Simulation summary

Task: estimate the PBEsol result for a sheet of SrSbSe2F.
Answer: work function Φ 4.8 eV

Task: estimate the SCAN result for monoclinic Sc3InN4 (space group P21/m, monoclinic) (uniaxial strain ε = -0.75% along [100]).
Answer: calculated E_gap 1.2 eV

Q: What does PBE+D3(BJ) give for trigonal Pb2CaI6 (space group P3m1, trigonal) ((0001) plane strained biaxially by +0.75%)?
A: The m_e* is 0.35 m₀.

Q: What does PET-OMat-S (machine-learned potential) give for α-FeSi2?
A: The lowest ω_opt(Γ) (< 0 if imaginary) is 214.3 cm-1.